According to hybrid DFT (HSE06), Mg2Zn2STe2Se [Pm] (remark: doubtful: it includes the strain energy of another functional's geometry) has a mixing energy relative to Mg2Zn2STe3 and Mg2Zn2SSe3 in the Pmm2 structure of 6.687 meV/atom.